Computed values

## tetragonal SnGeO4 (100) surface (I-4, no. 82)
r²SCAN+rVV10 results
surface energy per unit area: 0.70 J/m²

## tetragonal BeZnSi2As4 (I-42m, no. 121), temperature: 300, mass of: Si, mass: 72.6
Boltzmann equation in the hybrid HSE06, with Si's mass set to 72.6 results
direction-averaged lattice thermal conductivity κ_lat at room temperature from the HSE06 phonon BTE with one element's atomic mass altered: 35.45 W/(m K)
lattice thermal conductivity along the most conductive direction at room temperature from the Boltzmann transport equation (HSE06, atomic mass of one element changed): 38.06 W/(m K)
smallest principal value of the HSE06 BTE lattice thermal conductivity tensor at room temperature with the mass of one element artificially altered: 30.24 W/(m K)
HSE06 BTE anisotropy factor of κ_lat (max/min over directions) at room temperature with the mass of one atomic species changed: 1.26
average isotopically pure lattice thermal conductivity at room temperature (BTE, HSE06, atomic mass of one element changed): 36.63 W/(m K)
HSE06-BTE average phonon linewidth normalized by frequency at room temperature with mass substitution on one element: 0.35 %